Simulation summary

crystal  space group  case  theory  remark  result
zinc-blende SiGe  F-43m  Ga on Si's site next to Ga on Si's site, an ordered alloy, charge -1, spin 1/2, about C2v symmetry  HSE06  the cell is far too small for this state  net spin on all the Ga atoms 0.11 electrons; net spin on all the Ge atoms 0.56 electrons; net spin on all the Si atoms 0.34 electrons
zinc-blende GaP  F-43m  Si on Ga's site next to a vacancy of P, charge -1, spin 1/2, about C1 symmetry  HSE06  a lower, rearranged state exists  net spin on all the Ga atoms 0.60 electrons; net spin on all the P atoms 0.36 electrons; net spin on all the Si atoms 0.05 electrons